Calculated properties

| Formula | System | Functional | Remark | Result |
|---|---|---|---|---|
| SiH3Cl adsorbed on the Ni/Si-terminated (111) surface of NiSi at an acetylacetonate precoverage of 1.9 nm⁻² | 1.54 nm² cell, acac: acetylacetonate | r2SCAN+rVV10//rev-vdW-DF2 | the same calculation in rev-vdW-DF2 missed its lab check on clean surfaces | adsorption energy, with more negative values meaning stronger binding -0.49 eV |
| adsorbed RuCl4 on Ru(0001) with preadsorbed Si at 11.8 atoms/nm² | slab cell with a surface area of 1.02 nm² | r2SCAN+rVV10//rev-vdW-DF2 | the same calculation in rev-vdW-DF2 missed its lab check on clean surfaces; it may split as it lands; the layer has a lower arrangement that the search missed; may be bound too weakly, as this method favours another spin | adsorption energy, with more negative values meaning stronger binding -6.16 eV; ΔΔE_ads vs. clean surface (positive = weaker binding) 0.58 eV |
| H2 adsorbed on (100)-oriented, Co/Si-terminated CoSi after prior adsorption of 8.5 Cl atoms per nm² | slab cell with a surface area of 1.17 nm² | optB88-vdW//rev-vdW-DF2 | the same calculation in rev-vdW-DF2 missed its lab check on clean surfaces; the surface itself rearranges | adsorption energy, with more negative values meaning stronger binding -0.06 eV; ΔΔE_ads vs. clean surface (positive = weaker binding) 0.53 eV |
| Sn(NMe2)4 adsorbed on hydroxylated wurtzite ZnO(0001), with 5.6 bridging OH per nm² | not dissociated, surface concentration 0.92E14 cm-2 | rev-vdW-DF2//r2SCAN+rVV10 | not checked against measurements; the slab has an unscreened polarization field; a bond of the surface opens | E_ad (negative values indicate attraction to the surface) -2.25 eV |
| adsorbed AlCl2I on Al-terminated Ni2Al3(10-11) | - | r2SCAN+rVV10//rev-vdW-DF2 | the same calculation in rev-vdW-DF2 missed its lab check | adsorption energy, with more negative values meaning stronger binding -2.81 eV; formation energy (reference phases: Al(s), HCl(g), HI(g), H2(g)) -5.82 eV |
| SiH3N(CH3)2 adsorbed on Si-terminated tetragonal WSi2(112) precovered with 4.0 N(CH3)2 per nm² | slab cell with a surface area of 1.24 nm² | optB88-vdW//rev-vdW-DF2 | the same calculation in rev-vdW-DF2 missed its lab check on clean surfaces | adsorption energy, with more negative values meaning stronger binding -0.52 eV |
| Al(C2H5)3* on Al/Co-terminated CoAl(110) precovered with 2.2 CH2CHCH2/nm² | slab cell with a surface area of 0.91 nm² | RPBE//rev-vdW-DF2 | the same calculation in rev-vdW-DF2 missed its lab check on clean surfaces; an adsorbed state may be short-lived | adsorption energy, with more negative values meaning stronger binding 0.73 eV; ΔΔE_ads vs. clean surface (positive = weaker binding) 0.98 eV |
| RuCp2 adsorbed on bare monoclinic ZrO2(001) | not dissociated, surface concentration 0.93E14 cm-2 | RPBE-D3//r2SCAN+rVV10 | not checked against measurements; the surface is metastable, as it has a lower form; a bond of the surface opens | E_ad (negative values indicate attraction to the surface) -0.89 eV |
| AlEt3 adsorbed on amorphous HfO2 with 6.7 F per nm² | coverage 0.84 per nm², intact | RPBE-D3//r2SCAN+rVV10 | not checked against measurements; one small patch, and a learned potential made the glass; counts from the monomer, though the vapour can be largely dimers; the surface is metastable, as it has a lower form | E_ad (negative values indicate attraction to the surface) -1.61 eV |
| N2H4/fluorinated rutile-SnO2(110) (F_t 4.7 nm⁻², F_br 4.7 nm⁻²) | not dissociated, surface concentration 0.78E14 cm-2 | HSE06-D3//r2SCAN+rVV10 | not checked against measurements; depends on the slab's thickness | E_ad (negative values indicate attraction to the surface) -1.41 eV |
| EtOH adsorbed on Ge(100)-(2×1), with one SH and one H on each dimer, and every SH on the same side of the row | not dissociated, surface concentration 0.78E14 cm-2 | HSE06-D3//r2SCAN+rVV10 | not checked against measurements | E_ad (negative values indicate attraction to the surface) -0.55 eV |
| SiH4 on the Si-terminated CoSi2(111) surface bearing 1.3 N,N′-diisopropylacetamidinate ligands per nm² | 1.49 nm² cell, iPr-amd: N,N'-diisopropylacetamidinate | rev-vdW-DF2 | this method missed its lab check on clean surfaces | adsorption energy, with more negative values meaning stronger binding -0.24 eV |